Computed values

## diamond cubic Si [Fd-3m], Ni on Si's site, charge -1, spin 1/2, about Cs symmetry, nucleus: Si with 1 Ni at 2.23 Å and 3 Si at 2.31 to 2.40 Å, 2.23 Å from the atom with the most spin
HSE06 results
remark: not the lowest state that a search found; the ground state is unsure
net spin on the atom (in its Voronoi cell): -0.017 electrons
net s spin on the atom (in its PAW sphere): -0.004 electrons
net p spin on the atom (in its PAW sphere): -0.015 electrons
net d spin on the atom (in its PAW sphere): 0.003 electrons